Simulation summary

compound & case & method & remark & result \\
\hline
non-crystalline AlO (atomic ratio Al:O = 40:60) & germanium substituting for aluminum, mean of the individual site values & DFT-HSE06 & this method failed its lab check; a learned potential made the glass & effective U for charge state 0 -0.82 eV \\
non-crystalline Ge–Sb–Te–Se (22 at.% Ge, 10 at.% Sb, 29 at.% Te and 39 at.% Se) & - & r2SCAN+rVV10 & a learned potential made the glass; this method failed its lab check; its conductivities tend to be low & Allen-Feldman thermal conductivity at 300 K 0.132 W/m-K; heat diffusivity at 300 K 0.108 mm²/s \\
non-crystalline SiBPO$_{x}$ (Si:B:P = 55:24:21) & - & r2SCAN+rVV10 & a learned potential made the glass; the cells have voids & isochoric specific heat capacity from harmonic phonons at 100 K 0.280 J/(g K); isochoric specific heat capacity from harmonic phonons at 150 K 0.427 J/(g K); isochoric specific heat capacity from harmonic phonons at 200 K 0.554 J/(g K); isochoric specific heat capacity from harmonic phonons at 250 K 0.662 J/(g K); isochoric specific heat capacity from harmonic phonons at 300 K 0.755 J/(g K); isochoric specific heat capacity from harmonic phonons at 400 K 0.901 J/(g K) \\
non-crystalline Ge–Sb–Te (34 at.% Ge, 36 at.% Sb and 30 at.% Te) & - & r2SCAN+rVV10 & a learned potential made the glass; this method failed its lab check; its conductivities tend to be low & Allen-Feldman thermal conductivity at 600 K 0.168 W/m-K \\
a-Co–Ta (84 at.% Co and 16 at.% Ta) & - & DFT-r2SCAN & a learned potential made the glass; some cells are partly ordered & isochoric specific heat capacity from harmonic phonons at 500 K 0.309 J/(g K); isochoric specific heat capacity from harmonic phonons at 600 K 0.312 J/(g K) \\
amorphous Ba40Al35Hf25 oxide & - & r2SCAN+rVV10 & a learned potential made the glass & isochoric specific heat capacity from harmonic phonons at 500 K 0.409 J/(g K); isochoric specific heat capacity from harmonic phonons at 600 K 0.422 J/(g K) \\
non-crystalline TiO (atomic ratio Ti:O = 33.3:66.7) & bromine interstitial, mean of the individual site values & DFT-HSE06 & this method missed its lab check; a learned potential made the glass & E$_{t}$ − E$_{V}$, vertical transition 0 → +1 0.91 eV; E$_{c}$ − E$_{vert}$(0→+1) 3.33 eV; E$_{t}$ − E$_{V}$, vertical transition 0 → -1 3.61 eV; E$_{c}$ − E$_{vert}$(0→-1) 0.63 eV; E$_{t}$ − E$_{V}$, vertical transition -1 → 0 0.66 eV; E$_{c}$ − E$_{vert}$(-1→0) 3.59 eV \\
non-crystalline SiPCaYO$_{x}$ (Si:P:Ca:Y = 65:15:10:10) & - & DFT-r2SCAN & a learned potential made the glass & static k value 5.526 \\